B-Ta$_{2}$O$_{5}$ in C2/c / DFT (r2SCAN) / mean linear thermal expansion coefficient at 300 K within the full quasi-harmonic approximation (r2SCAN): 3.3 ppm/°C / percentage of the positive CTE contribution offset by negative-Grüneisen modes at 300 K (r2SCAN): 16 %; vs observed: Ta2O5 (phase not stated): linear thermal expansion coefficient = 3.6 10⁻⁶/K
AlAsO$_{4}$ in Cmmm / DFT (r2SCAN) / mean linear thermal expansion coefficient at 300 K within the full quasi-harmonic approximation (r2SCAN): 6.2 ppm/°C / percentage of the positive CTE contribution offset by negative-Grüneisen modes at 300 K (r2SCAN): 0.00 % / ratio of lattice thermal conductivity to coefficient of linear thermal expansion at 300 K (r2SCAN): 8.19 MW/m
Zn2PdO3 in P-4m2 / DFT (r2SCAN) / mean linear thermal expansion coefficient at 300 K within the full quasi-harmonic approximation (r2SCAN): 4.1 ppm/°C / percentage of the positive CTE contribution offset by negative-Grüneisen modes at 300 K (r2SCAN): 28 %
beta-B$_{2}$O$_{3}$ / DFT (r2SCAN) / mean linear thermal expansion coefficient at 300 K within the full quasi-harmonic approximation (r2SCAN): 3.7 ppm/°C / percentage of the positive CTE contribution offset by negative-Grüneisen modes at 300 K (r2SCAN): 0.00 %; vs observed: B2O3 (amorphous): linear thermal expansion coefficient = 15 10⁻⁶/K (glass)
Y4MnGa12 in Im-3m / DFT (r2SCAN) / mean linear thermal expansion coefficient at 300 K within the full quasi-harmonic approximation (r2SCAN): 18.1 ppm/°C / percentage of the positive CTE contribution offset by negative-Grüneisen modes at 300 K (r2SCAN): 0.00 % / classical-limit thermal pressure coefficient (r2SCAN): 3.96 MPa/K
CaB2O4 in Pbcn / DFT (r2SCAN) / mean linear thermal expansion coefficient at 300 K within the full quasi-harmonic approximation (r2SCAN): 10.5 ppm/°C / percentage of the positive CTE contribution offset by negative-Grüneisen modes at 300 K (r2SCAN): 1 % / mean linear CTE mismatch with 17 × 10⁻⁶/K at 300 K (r2SCAN): 7.0 ppm/°C
HfZr$_{2}$N$_{4}$ in Fd$\bar{3}$m / DFT (r2SCAN) / mean linear thermal expansion coefficient at 300 K within the full quasi-harmonic approximation (r2SCAN): 6.3 ppm/°C / percentage of the positive CTE contribution offset by negative-Grüneisen modes at 300 K (r2SCAN): 0.00 % / mean (∂P/∂T)_V (300–1000 K, r2SCAN): 4.70 MPa/K
ScAg$_{4}$ in I4/m / DFT (r2SCAN) / mean linear thermal expansion coefficient at 300 K within the full quasi-harmonic approximation (r2SCAN): 18.8 ppm/°C / percentage of the positive CTE contribution offset by negative-Grüneisen modes at 300 K (r2SCAN): 0.00 % / mean linear CTE mismatch with 21 × 10⁻⁶/K at 300 K (r2SCAN): 4.3 ppm/°C
Ta4Os2C in Fd-3m / DFT (r2SCAN) / mean linear thermal expansion coefficient at 300 K within the full quasi-harmonic approximation (r2SCAN): 5.9 ppm/°C / percentage of the positive CTE contribution offset by negative-Grüneisen modes at 300 K (r2SCAN): 0.00 % / thermal stress σ$_{th}$ per kelvin on Si (α from r2SCAN): 1.45 MPa/K
RaInO$_{3}$ in Pm$\bar{3}$m / DFT (r2SCAN) / mean linear thermal expansion coefficient at 300 K within the full quasi-harmonic approximation (r2SCAN): 14.7 ppm/°C / percentage of the positive CTE contribution offset by negative-Grüneisen modes at 300 K (r2SCAN): 0.00 % / product of the modulus of elasticity E and the squared mean coefficient of linear thermal expansion at 300 K from r²SCAN: 19.5 J/(m³ K²)
Li$_{4}$IrGa$_{2}$ in R$\bar{3}$m / DFT (r2SCAN) / mean linear thermal expansion coefficient at 300 K within the full quasi-harmonic approximation (r2SCAN): 30.7 ppm/°C / percentage of the positive CTE contribution offset by negative-Grüneisen modes at 300 K (r2SCAN): 0.00 % / product of the modulus of elasticity E and the squared mean coefficient of linear thermal expansion at 300 K from r²SCAN: 47.9 J/(m³ K²)
Al$_{2}$WN$_{4}$ in R$\bar{3}$ / DFT (r2SCAN) / mean linear thermal expansion coefficient at 300 K within the full quasi-harmonic approximation (r2SCAN): 0.9 ppm/°C / percentage of the positive CTE contribution offset by negative-Grüneisen modes at 300 K (r2SCAN): 50 %